Computed values

At the HSE06 on r2SCAN geometries level, an O atom (bonded to 3 In and 1 Zn at 1.96 to 2.25 Å) in amorphous oxide with a metal composition of In:Ga:Zn = 2:1:2 (quenched, defect-free, sample ID 4) (remark: such values missed their lab check; a learned potential made the glass) shows a ¹⁷O QCC (C_Q) of -1.86 MHz.